DFT results

According to DFT (r2SCAN), NiCu3Ga2 (space group C2/m, monoclinic) has a L* (CIELAB colour) of 80, a CIE 1976 a* coordinate of 0.00, a b* value of 2 and a chroma (C*ab) of 2. At the DFT (r2SCAN) level, NpAuGa (space group P63/mmc, hexagonal) shows a closest Au–Ga contact distance of 2.63 Å and a closest Np–Au contact distance of 3.20 Å. At the r2SCAN+U shifted to the HSE06 gap level, Cd2FeGeO4 (space group P1, triclinic) shows an index of refraction at 589 nm along a principal axis tilted 41° from b of 2.88, a n (λ = 589 nm, E at 29° to c) of 3.01 and a refractive index at 589 nm in a direction 16° from the a axis of 3.76. At the DFT (r2SCAN) level, L12 Co3Pt shows a shortest Co–Co distance of 2.58 Å and a closest Co–Pt contact distance of 2.58 Å. According to DFT (r2SCAN), LiYO2 (space group Pnma, orthorhombic) has a me* (DOS) of 1.2 m₀, a Nc at 300 K of 3.2e+19 cm^-3, an E_CB2 − E_CB1 of 0.00 eV, a hole effective mass of 3.8 m₀, a density of states effective mass of holes of 5.9 m₀ and an effective valence band density of states (300 K) of 3.6e+20 cm^-3. According to DFT (r2SCAN), TiCo3 (space group R-3m, rhombohedral) has a ħω_p of 3.08 eV, a root-mean-square Fermi velocity of 2.29 ×10⁵ m/s, a product of electrical resistivity ρ and carrier mean free path λ of 16.1 ×10⁻¹⁶ Ω m², a lowest plasma frequency ωp of 3.06 eV, a maximum Drude plasma frequency of 3.11 eV and a ρλ product along the best axis of 16.1 ×10⁻¹⁶ Ω m². According to DFT (r2SCAN), GdYAg2Se4 (space group Cmm2, orthorhombic) has a mean Gd spin magnetic moment including the spin polarization it induces of 7 Bohr magnetons. At the DFT (r2SCAN) level, recoil-free γ-ray resonance absorption by tin-119 in Pd2InSn (space group Imma, orthorhombic) shows a δ(Sn) relative to CaSnO3 or SnO2 of 1.97 mm/s, a quadrupole splitting ΔEQ of Sn of 0.95 mm/s, an electric field gradient Vzz at Sn of -11.3 ×10²¹ V/m² and a Sn quadrupolar asymmetry parameter ηQ of 0.31.